Calculated properties

| crystal | symmetry | case | functional | remark | energy relative to the ordered C2/m structure [meV/atom] |
|---|---|---|---|---|---|
| Hf2ZrSnS8 | P1 | P1 order | N12 | doubtful: it includes the strain energy of another functional's geometry | 1.066 |